| compound | space group | case | theory | remark | result |
|---|---|---|---|---|---|
| clean (110) surface of tungsten | - | reaction [S]* + Mo(NMe2)4 → NMe2* + [S]Mo(NMe2)3* (Mo(NMe2)4 = tetrakis(dimethylamido)molybdenum) at a full inhibitor layer of butanethiol (bound by BuSH → C4H9* + S* + ½ H2; 2.7 per nm²), less one molecule per cell,, A = 1.48 nm² per cell | optB88-vdW//r²SCAN+rVV10 | not checked against measurements | ΔE_rxn (separated reactants → adsorbed products) -1.03 eV; ΔEr for non-interacting reactants going to non-interacting products 1.73 eV |
| Ge | Fd-3m | interstitial O at the intrinsic stacking fault on (111), charge 0, relative to its lowest site in the bulk | r²SCAN (VASP) | not checked against measurements | site energy ΔE for 2-fold Ge coordination, 0.1 Å from the central plane of the planar defect -0.103 eV; site energy ΔE for 2-fold Ge coordination, 1.7 Å from the central plane of the planar defect -0.061 eV; site energy ΔE for 2-fold Ge coordination, 3.0 Å from the central plane of the planar defect -0.051 eV |